SrGaAlTeSe3 (Aem2) by PET-OMAD-S (machine-learned potential) => bulk modulus 30 GPa
InYRbCsO4 (P2/m, No. 10) by SevenNet-0 (machine-learned potential) => bulk modulus 78 GPa
Ca2VNi2 (C2/m) by GGA-PBEsol => bulk modulus 68 GPa
In3AlGeO8 (Cm, No. 8) by GGA-PBEsol => bulk modulus 114 GPa
Bi4Sr4RbK3 (I4mm, No. 107) by MACE-MPA-0 (machine-learned potential) => bulk modulus 13 GPa
Y3SiC (Pm-3m) by GGA-PBEsol => bulk modulus 91 GPa
Ga4InAs3Sb2 (R3m, No. 160) by SevenNet-l3i5 (machine-learned potential) => bulk modulus 45 GPa
AgSbAs2 (I-42d) by MACE-MPA-0 (machine-learned potential) => bulk modulus 53 GPa